* held-flat layered hexagonal Al0.75Sc0.25N with 6.25% O substituting on the anion sublattice and 2.08% charge-compensating vacancies on the cation sublattice, clamped to the wurtzite phase's (0001) plane at +2% biaxial strain, one quasi-random Al35Sc12N45O3 cell: HSE06 on r2SCAN+rVV10 geometries (remark: not checked against measurements) relative energy (wurtzite film = 0) 164.0 meV per formula unit
* layered hexagonal (held flat) AlN with Y on 8.33% of the cation sites, clamped to the wurtzite phase's (0001) plane at -1% biaxial strain, one quasi-random Al44Y4N48 cell: PBEsol (remark: not checked against measurements) relative energy (wurtzite film = 0) 442.2 meV per formula unit
* AlN in the flat-layer P6_3/mmc-type hexagonal structure (planarity imposed), with Mg on 16.7% and Si on 16.7% of cation sites, clamped to the wurtzite phase's (0001) plane at -1% biaxial strain, one quasi-random Al32Mg8Si8N48 cell: r2SCAN (remark: not checked against measurements) relative energy (wurtzite film = 0) 507.6 meV per formula unit